Simulation summary

compound & symmetry & system & theory & remark & result \\
\hline
La$_{6}$InSn$_{2}$ & P$\bar{6}$2m & - & PET-OMat-S (machine-learned potential) & - & V/N 34.0 A^3/atom \\
Mn$_{3}$Co$_{2}$Ni$_{7}$ & Pmmm & - & GGA-PBEsol & - & longest Mn bond length in the first coordination shell 2.491 Å \\
CrZn & Pm$\bar{3}$m & - & LDA & - & electronic DOS in a window of about ±0.4 eV centered on the Fermi energy 0.861 states/eV per atom; maximum atom-resolved spin moment 2.567 μB \\
CoNi3Si4 & Pmc21 & -3% biaxial strain in the (001) plane & GGA-PBEsol & - & electronic DOS in a window of about ±0.4 eV centered on the Fermi energy 0.283 states/eV per atom; elastic strain energy 19.30 meV per atom; direction-averaged in-plane stress σ$_{ip}$ (positive for tension) -9.167 GPa \\
AgSn$_{2}$InTe$_{4}$ & P2/m & (100) in-plane biaxial strain of +3% & HSE & - & electronic DOS in a window of about ±0.2 eV centered on the Fermi energy 0.300 states/eV per atom \\
Rb$_{2}$MgMnF$_{6}$ & P4/mmm & +1.5% (001) biaxial strain, out-of-plane dimension fixed & GGA-PBEsol & not the ground state & calculated E$_{g}$ 2.12 eV \\
Sn$_{2}$Cd$_{2}$S$_{3}$Se & P4/mmm & - & MACE-MPA-0 (machine-learned potential) & - & C$_{44}$ 16.35 GPa; Poisson's ratio (Voigt–Reuss–Hill average) 0.326; longitudinal sound velocity v$_{l}$ (polycrystalline) 3.793 km/s; transverse wave speed c$_{T}$ in a polycrystalline solid 1.926 km/s; θ$_{D}$^el 223.9 K \\
NbNi3 & Pmmn & +2.25% shear strain between [010] and [100] & r²SCAN & - & calculated E$_{g}$ 0.00 eV \\
ilmenite-type ZnSiO3 & R-3 & +1.2% uniaxial strain along [0001] & HSE & - & calculated lowest direct bandgap 5.982 eV; reciprocal of the direction-averaged inverse hole effective mass 1.927 m₀; elastic strain energy 1.064 meV per atom; uniaxial stress (+ tensile, − compressive) 3.430 GPa \\
cesium hexafluoromanganate(IV) & P$\bar{3}$m1 & (0001) in-plane biaxial strain of -2% & HSE & - & maximum atom-resolved spin moment 2.881 μB \\
ZrPt6Ag & P4/mmm & +2.4% biaxial strain in the (001) plane, other dimensions held & MS-PBEl & - & electronic DOS in a window of about ±0.2 eV centered on the Fermi energy 0.904 states/eV per atom; elastic strain energy 27.00 meV per atom; direction-averaged in-plane stress σ$_{ip}$ (positive for tension) 10.77 GPa \\
C4H6N4O3Se2 & P-1 & - & r2SCAN+rVV10 & - & effective mass of electrons 2.61 m₀ \\
calcium peroxide & Fm$\bar{3}$m & - & MACE-MPA-0 (machine-learned potential) & - & V/N 14.1 A^3/atom \\
YScCu$_{2}$O$_{4}$ & P$\bar{3}$m1 & - & SevenNet-l3i5 (machine-learned potential) & - & lowest Γ-point phonon frequency excluding acoustic modes (imaginary reported as negative) 40.33 cm⁻¹ \\
SnSiC$_{4}$P$_{8}$ & P$\bar{4}$3m & - & PET-OMat-S (machine-learned potential) & - & lowest Γ-point phonon frequency excluding acoustic modes (imaginary reported as negative) -259.5 cm⁻¹ \\
In$_{3}$Al$_{3}$PSb$_{5}$ & Pmm2 & - & HSE & - & electronic DOS in a window of about ±0.4 eV centered on the Fermi energy 0.327 states/eV per atom \\
Zn$_{2}$Si$_{2}$PSb$_{2}$As & C2 & - & HSE & - & calculated lowest direct bandgap 1.100 eV \\
ScNbRuIn & P4mm & - & BEEF-vdW & - & V/N 19.0 A^3/atom \\
LuFeSi & P$\bar{6}$2m & - & r²SCAN & - & net magnetization 0.92 μ_B/atom \\
TlNbO4 & P2/c & - & HSE & - & ΔH$_{f}$ -1.93 eV atom⁻¹ \\
TiSnTe$_{4}$ & Cmc2$_{1}$ & - & r2SCAN+rVV10 & - & V/N 30.4 A^3/atom \\
AuNi$_{2}$IO$_{6}$ & R3 & - & vdW-DF2 & doubtful: it includes the strain energy of another functional's geometry & ΔH$_{f}$ -0.46 eV atom⁻¹ \\
Co3Cu & P-6m2 & - & GGA-PBEsol & - & volumetric mass density 9.419 g/cm³; mean nearest-neighbour (NN) spacing 2.425 Å; a-axis length 2.461 Å; c-axis lattice parameter 8.079 Å; average distance from the Cu site to its 12 nearest neighbors 2.494 Å \\
TaNi$_{5}$Al$_{4}$ & P4/mmm & - & MACE-MPA-0 (machine-learned potential) & - & G$_{H}$ 72.98 GPa; aggregate Young's modulus Y (VRH) 192.4 GPa; C$_{11}$ 229.7 GPa; C$_{12}$ 145.3 GPa; C$_{13}$ 152.1 GPa; C$_{33}$ 226.8 GPa \\
InSnSb & P6$_{3}$mc & - & GGA-PBEsol & - & ΔH$_{f}$ -0.01 eV atom⁻¹ \\
UPtIn & P$\bar{6}$2m & (10$\bar{1}$0) in-plane biaxial strain of +3% & SevenNet-l3i5 (machine-learned potential) & - & V/N 22.4 A^3/atom \\
Pt$_{2}$PdNi$_{3}$ & P2/m & - & OFR2 & - & calculated E$_{g}$ 0.00 eV \\
HfCo$_{6}$Ge$_{6}$ & P6/mmm & +1.6% (10$\bar{1}$0) biaxial strain, out-of-plane dimension fixed & r²SCAN & - & electronic DOS in a window of about ±0.4 eV centered on the Fermi energy 0.608 states/eV per atom; elastic strain energy 9.753 meV per atom; direction-averaged in-plane stress σ$_{ip}$ (positive for tension) 7.276 GPa \\
C$_{10}$H$_{10}$F$_{6}$BrN$_{2}$P & C2/m & - & r2SCAN+D3(BJ) & - & ΔH$_{f}$ -0.73 eV atom⁻¹ \\
B$_{6}$As$_{5}$Sb & Pm & (100) in-plane biaxial strain of -1% & PET-OMat-S (machine-learned potential) & - & elastic strain energy 2.829 meV per atom; direction-averaged in-plane stress σ$_{ip}$ (positive for tension) -3.109 GPa \\
CoIn$_{2}$ & Cmc2$_{1}$ & under 7.5 GPa & r²SCAN & - & calculated E$_{g}$ 0.00 eV \\
Ni$_{2}$CuSn & P4/mmm & - & HSE & - & calculated E$_{g}$ 0.00 eV \\